IrCl(CO)<sub>2</sub> + NH<sub>3</sub> → IrH(NH<sub>2</sub>)Cl(CO)<sub>2</sub> (gas phase, oxidative addition) / PW6B95-D3(BJ)//ωB97X-D3(BJ) (remark: the same calculation in ωB97M-V missed its lab check on transition metals' reaction enthalpies) / ΔH of reaction at 298 K: -37.4 kJ mol⁻¹
isolated Sc⁰–Au⁰ atom pair, lowest electronic state found / scalar-relativistic r²SCAN / ΔE from the lowest to the next-lowest electronic configuration found at R = 2 Å: 0.04 eV / ΔE from the lowest to the next-lowest electronic configuration found at R = 2.2 Å: 0.28 eV
amorphous Cu20Si80, melt-quenched / DFT-PBEsol (remark: not fully relaxed; a learned potential made the glass) / minimum Cu–Cu pair distance r<sub>min</sub>: 2.39 Å / separation of the closest Cu–Si pair: 2.27 Å / minimum Si–Si pair distance r<sub>min</sub>: 2.27 Å
one Cr atom on a free-standing 1H-MoSe<sub>2</sub> sheet missing one complete MoSe_6 trigonal prism / r²SCAN+rVV10 (remark: this method missed its lab check; the empty opening is metastable; a lower state that displaces an atom of the sheet isn't counted) / binding energy at the most stable site, relative to the free atom (positive = bound): 4.65 eV / energy at the most stable site relative to bulk Cr: -0.90 eV / lowest-energy-site energy with respect to an adatom on the pristine monolayer: -3.50 eV
alpha-cristobalite SiO<sub>2</sub> (101) surface carrying 4.9 × 10¹⁴ single silanols/cm², band of the O-H stretch of OH bonded to Hf and Zr (one mode per cell) at the reacting site after the step Hf-O-H* + ZrCl4 → Hf-O-ZrCl3* + HCl (earlier: HfCl4 binds at O-H and loses Cl as HCl, then H2O replaces the grafted group's Cl with OH, releasing HCl (three times)), 1.6 nm² cell / rev-vdW-DF2 (remark: the product may have lower forms) / average length of the stretching bonds: 0.973 Å
Σ5 (310)[001] symmetric tilt coincidence-site-lattice boundary in CsCl-type NiAl with Zn occupying the Al site, one solute atom per 0.78 nm² / DFT-PBEsol (remark: not checked against measurements) / free-surface minus interface segregation energy per solute atom (Rice-Wang, negative = embrittling), with the most stable site on either fracture surface: -0.13 eV
the aqueous cleavage of the Nb-N bond of NbO(OH)2-NHNbO(OH)2 (a cluster model of the oxidised surface of a nitride of Nb) by H3PO4, 3 further explicit waters, etchant at 1 mol/L, a path on which the metal first binds the new group / B3LYP-D4/C-PCM (remark: this method missed its lab check; another path, with a much lower barrier, may be taken instead; the metal has fewer neighbors than in many solids, so may react far more easily than its film; the metal may hold too few waters; ωB97M-V's barriers on metals are below measured ones; forms with a further bridge, which can be much lower, were left out) / G(top) − G(bottom) at 25 °C for the two points that set the ωB97M-V barrier: 29.5 kJ mol⁻¹
GaN (gallium nitride), Ga antisite on the N site (GaN), charge 0, spin 1, about C3v symmetry, nucleus: Ga with 4 N at 1.95 to 1.96 Å, 3.73 Å from the atom with the most spin, mean of 3 alike / DD-PBE0 on HSE06 geometries (remark: the isotropic part lacks core polarization) / ⁶⁹Ga isotropic hyperfine coupling: -9.81 MHz / axial hyperfine coupling constant b of ⁶⁹Ga (with A∥ = a + 2b): 0.24 MHz
COOH* fragmentation step giving CO* + OH* on an IrAl(110) slab with an Al/Ir mixed termination / r²SCAN+rVV10//rev-vdW-DF2 (remark: not checked against measurements) / reaction energy with each species adsorbed separately: -0.93 eV
InGaZnO<sub>4</sub> (amorphous, low density, 4.75 g/cm³), O vacancy holding one H (charge 0; as H on metal; the missing O was bonded to 2 In and 1 Zn; nearest metals Zn at 1.7 Å, In at 2.3 Å, In at 2.4 Å, Ga at 3.2 Å and Ga at 3.7 Å) / HSE06 on r²SCAN geometries (remark: not checked against measurements; a learned potential made the glass; this form is never the stable one in HSE06) / square root of the second central moment of the full EPR spectrum due to In, Ga and H hyperfine interactions: 518.9 mT / rms width of the whole ESR spectrum from In, Ga and H hyperfine coupling with the dominant nucleus omitted: 32.9 mT / spin delocalization (participation ratio, fraction of the ~170-atom cell): 0.029
gaseous GeHMe2Cl, name: chlorodimethylgermane / ωB97M-V//ωB97X-D3(BJ) (remark: the ion is at best metastable) / proportion of Ge 4p character in the extra electron's orbital in the optimised anion structure: 44 % / proportion of Cl 3p character in the extra electron's orbital in the optimised anion structure: 19 % / proportion of Ge 4s character in the extra electron's orbital in the optimised anion structure: 17 % / proportion of H 1s character in the extra electron's orbital in the optimised anion structure: 12 % / proportion of C 2p character in the extra electron's orbital in the optimised anion structure: 4 % / r<sub>rms</sub> of the extra electron's orbital in the relaxed anion: 2.1 Å
Si(100)-(2×1), with one H on each dimer atom, reaction Si-H* + Si2H6 → Si-SiH3* + SiH4 (ligand exchange on a hydrogen-ended surface), 1.18 nm² cell / HSE06-D3(BJ)//r²SCAN+rVV10 with a CCSD(T) cluster correction (remark: not checked against measurements) / barrier height ΔE‡ referenced to the adsorbed reactant state: 2.64 eV / transition-state energy relative to the separated reactants: 2.15 eV / reverse barrier from the adsorbed products: 2.73 eV / effective activation barrier E<sub>eff</sub> (maximum height of any state above any preceding state, desorption included): 2.64 eV
a-InGaZnO (In:Ga:Zn = 2:1:1), O atom (of a hydroxyl; neighbours In at 2.18 Å (which has 5 O), In at 2.28 Å (6 O), In at 2.38 Å (5 O); H at 0.977 Å; 0.98 Å from the defect) at interstitial H (charge +1; as a hydroxyl; nearest metals In at 2.6 Å, Ga at 2.6 Å, In at 2.7 Å, Ga at 2.8 Å and In at 2.8 Å), 1 eV broadening, energy scale calibrated to ZnO's measured peak / LAK with a full core hole on r²SCAN geometries (remark: such values missed their lab check; a learned potential made the glass) / onset energy of the oxygen K-edge NEXAFS spectrum at the 0.25 Mb level: 533.62 eV / intensity-weighted mean energy of the O K-edge absorption (528–548 eV): 539.15 eV / location of the 1st of 3 maxima in the O K-edge absorption cross-section: 535.8 eV / O K-edge absorption peak energy (2nd of 3 peaks): 539.6 eV / position of the 3rd of 3 oxygen K-edge X-ray absorption peaks: 544.7 eV
Ru(0001)-(2×2) with 0.25 ML of O in hcp sites, surface Ru atom (bonded to H, O and 9 Ru; 1.1 Å below the adsorbate-free surface's top heavy atom; one of 2 alike) beside the adsorbed product of the step N2H4 → NHNH2* + H* (N2H4 dissociates at a bond to H), coverage 0.99 per nm² / r²SCAN+rVV10 (remark: the product may have lower forms) / Ru-H bond distance: 1.89 Å / Ru-O bond distance: 2.02 Å / minimum Ru–Ru bond length: 2.55 Å / max. Ru-Ru bond distance: 2.85 Å
gas-phase oxidative addition Pt(acac)2 + NH3 → PtH(acac)2(NH2), acac: acetylacetonate / ωB97X-D3(BJ) (remark: a species has a lower, rearranged form) / S(products) − S(reactants) at 298 K and 1 bar: -135.0 J/(mol K) / ΔZPE of reaction: 3.9 kJ mol⁻¹
hydrogenated amorphous silicon carbonitride (SiCN:H) with 39% H (modelled as Si36N22C28H54), reaction Si-N + H2S → Si-SH + H-N of one molecule with one Si-N bond, at one 1.79 Å bond picked for a low product, with the attacked Si bonded to 4 N, and the leaving N to 3 Si at angles of 112° and 127° to the bond, with the molecule beside it, before it reacts / r²SCAN+rVV10 (remark: the glass is a bond-switching model) / Si–N distance (attacked atom to leaving atom): 1.79 Å / Si···S separation of the attacked centre and the guest molecule's S: 3.80 Å / S(molecule)–H(transferred) distance: 1.34 Å / internuclear distance r from the migrating H to the leaving-group N: 4.97 Å